First-principles data

We ran LDA on In3AlN2PAs [Pm] and found that its density of states N(E) averaged over approximately E_F ± 0.4 eV is 0.116 states/eV per atom.
We ran HISS+SOC on Fe2SrPAs [I4mm] and found that its density of states N(E) averaged over approximately E_F ± 0.4 eV is 0.200 states/eV per atom.